First-principles data

Within rVV10, C6H4F4Br2Bi2 [P-1, No. 2] is found to have a cell volume per atom of 17 Å³/atom. Within WC, TlPbGeO3F [P-6m2, No. 187] is found to have a theoretical minimum direct band gap of 2.738 eV.